First-principles data

Crystal & Space group & Method & Mean atomic volume [Å³ per atom] \\
\hline
ErNi2Pb & Pnma & DFT (PBE) & 18.9 \\